First-principles data

Compound, Space group, System, Theory, Remark, Result
HfAgGa, P-6m2, on the lattice of HfAgSi, PBEsol+SOC, -, D(E) averaged from about 0.2 eV below to about 0.2 eV above E_F 0.498 states/eV per atom; mean Fermi speed 5.018 10⁵ m/s
cubic perovskite BaNbO3, Pm-3m, -, LDA (VWN), -, D(E) averaged from about 0.2 eV below to about 0.2 eV above E_F 0.241 states/eV per atom
AlPd₂Pt, "P4/mmm, tetragonal", fixed PtPd₂In cell, r²SCAN+SOC, -, D(E) averaged from about 0.2 eV below to about 0.2 eV above E_F 0.750 states/eV per atom; mean Fermi speed 3.564 10⁵ m/s
LuPd2Ag, P4/mmm, on the lattice of ScPd2Ag, HSE06, -, D(E) averaged from about 0.2 eV below to about 0.2 eV above E_F 0.251 states/eV per atom; mean Fermi speed 3.342 10⁵ m/s
alpha-Pt₂Si, -, -, LDA, -, D(E) averaged from about 0.2 eV below to about 0.2 eV above E_F 0.244 states/eV per atom; mean Fermi speed 10.77 10⁵ m/s
Al₃CuAg₂, "Pm, monoclinic", -, PBEsol, -, D(E) averaged from about 0.2 eV below to about 0.2 eV above E_F 0.328 states/eV per atom; polarization-averaged intraband plasma energy 6.341 eV; directionally averaged resistivity–mean free path product 11.33 10⁻¹⁶ Ω m²
Zn₂Cu₂MgSr, "P-3m1, trigonal", fixed SrMgAu₂Zn₂ cell, r²SCAN+SOC, -, D(E) averaged from about 0.2 eV below to about 0.2 eV above E_F 0.416 states/eV per atom
Cu₅Au₃, "Cmmm, orthorhombic", biaxially strained by +2.4% in the (001) plane, HISS+SOC, -, D(E) averaged from about 0.2 eV below to about 0.2 eV above E_F 0.187 states/eV per atom; energy relative to the unstrained structure 5.450 meV per atom; half-trace of the in-plane stress tensor (compression negative) 2.634 GPa
HfZr₃N₂, "Amm2, orthorhombic", -, r2SCAN, -, D(E) averaged from about 0.2 eV below to about 0.2 eV above E_F 0.425 states/eV per atom; polarization-averaged intraband plasma energy 3.966 eV; directionally averaged resistivity–mean free path product 15.37 10⁻¹⁶ Ω m²
Mg4IrCu, I422, at 7.5 GPa, vdW-DF3-opt2, -, D(E) averaged from about 0.2 eV below to about 0.2 eV above E_F 0.219 states/eV per atom
MoW₄, "Fmmm, orthorhombic", -, r²SCAN+SOC, -, D(E) averaged from about 0.2 eV below to about 0.2 eV above E_F 0.409 states/eV per atom
SrLaSb₂As₂, "Amm2, orthorhombic", -, PBEsol, doubtful, D(E) averaged from about 0.2 eV below to about 0.2 eV above E_F 0.357 states/eV per atom
RhCo₄, "I4/m, tetragonal", "+2% biaxial strain parallel to (001), zero out-of-plane strain", WC, -, D(E) averaged from about 0.2 eV below to about 0.2 eV above E_F 1.260 states/eV per atom; degree of spin polarisation around E_F -70.92 %; largest on-site spin moment 1.826 Bohr magnetons
YN₂, "C2/c, monoclinic", -, PBEsol, -, D(E) averaged from about 0.2 eV below to about 0.2 eV above E_F 0.465 states/eV per atom; polarization-averaged intraband plasma energy 4.664 eV; directionally averaged resistivity–mean free path product 11.45 10⁻¹⁶ Ω m²
SbRh₃, "Pm-3m, cubic", -, SCAN, -, D(E) averaged from about 0.2 eV below to about 0.2 eV above E_F 0.425 states/eV per atom; mean Fermi speed 3.864 10⁵ m/s
Ru₃Ir₅, "P4/mmm, tetragonal", -, HSE06, doubtful, D(E) averaged from about 0.2 eV below to about 0.2 eV above E_F 0.654 states/eV per atom